formula, space group, case, theory, remark, result
NiCu₅Al₆, Cmmm, "neutral vacant Al site (Va_Al) (next to 6 Al, 6 Cu and 2 Ni), 36-atom cell", r²SCAN, -, largest shift of a host atom 0.231 Å
Ba₂PbSc₄O₉, R3̄m, -, HSE, doubtful: the cell and its end members may not have kept one structure, energy of mixing from Ba3Sc4O9 and Pb3Sc4O9 in the R-3m structure 29.54 meV/atom